First-principles data

| crystal | system | theory | remark | ΔrG(25 °C) [kJ mol⁻¹] |
|---|---|---|---|---|
| reaction H2O2 + Si2H6 → SiH3(OOH) + SiH4 in aqueous solution | undissociated solutes at 1 mol L⁻¹ in pure water, no explicit solvent molecules | DLPNO-CCSD(T)/CBS//B3LYP-D4 plus ωB97M-V/SMD solvation | checked against only a few measurements | -61.1 |
| reaction CH3C(O)OOH + Si(OH)(AsH2)(SiH3)2 → CH3COOH + Si(OH)(AsH2)(SiH3)(OSiH3) in aqueous solution | undissociated solutes at 1 mol L⁻¹ in pure water, no explicit solvent molecules | LC-ωPBE-D3(BJ)/SMD//B3LYP-D4 | checked against only a few measurements | -516.0 |
| aqueous transformation of the reactants HF and Al(OH)2(OAlF2(H2O))(H2O) into the products AlF3(H2O) and Al(OH)3(H2O) | undissociated solutes at 1 mol L⁻¹ in pure water, no explicit solvent molecules | PBE0-D3(BJ)/SMD//B3LYP-D4 | checked against only a few measurements; the continuum hydrates HF too weakly | -9.5 |
| reaction CH3C(O)OOH + Ge(OH)(GeH3)(SiH3)2 → CH3COOH + Ge(OH)(SiH3)2(OGeH3) in aqueous solution | undissociated solutes at 1 mol L⁻¹ in pure water, no explicit solvent molecules | LC-ωPBE-D3(BJ)/SMD//B3LYP-D4 | checked against only a few measurements | -361.9 |
| reaction between Si(NH2)3(OSiH3) and H3PO4 in aqueous solution giving Si(NH2)3(OP(O)(OH)2) and SiH3(OH) | undissociated solutes at 1 mol L⁻¹ in pure water, no explicit solvent molecules | PBE0-D3(BJ)/SMD//B3LYP-D4 | checked against only a few measurements | -32.3 |
| formation of B(NH2)3 and B(OH)2(NH2) from B(NH2)2(NHB(OH)(NH2)) and H2O in aqueous solution | undissociated solutes at 1 mol L⁻¹ in pure water, no explicit solvent molecules | DLPNO-CCSD(T)/CBS//B3LYP-D4 plus ωB97M-V/SMD solvation | checked against only a few measurements | -36.8 |
| reaction H2O2 + SiH(OH)(SiH3)2 → H2O + SiH(OH)(SiH3)(OSiH3) in aqueous solution | undissociated solutes at 1 mol L⁻¹ in pure water, no explicit solvent molecules | PBE0-D3(BJ)/SMD//B3LYP-D4 | checked against only a few measurements | -500.0 |
| reaction HF + Ge(OH)(GeH3)3 → H2O + GeF(GeH3)3 in aqueous solution | undissociated solutes at 1 mol L⁻¹ in pure water, no explicit solvent molecules | r2SCAN-D4/SMD//B3LYP-D4 | checked against only a few measurements; the continuum hydrates HF too weakly | -33.3 |